Simulation summary

MACE-MPA-0 (machine-learned potential) run on Ru7Co (Fm-3m) (remark: without LO-TO splitting) finished: ω_max(Γ) = 159 cm⁻¹
PET-OMAD-S (machine-learned potential) run on Pt2SeS (Fmmm) (remark: without LO-TO splitting) finished: ω_max(Γ) = 396 cm⁻¹
SevenNet-l3i5 (machine-learned potential) run on LiSiNO (R3m) (remark: without LO-TO splitting) finished: ω_max(Γ) = 1020 cm⁻¹
N12 run on Cu2SnS3 (Cc) (remark: without LO-TO splitting) finished: ω_max(Γ) = 359 cm⁻¹